First-principles data

Crystal  Space group  Method  Energy above hull (E_hull) [meV per atom]  Cohesive energy E_c [eV atom⁻¹]  Density [g/cm^3]
MnN2Sr2  No. 12  r2SCAN  34  4.07  4.71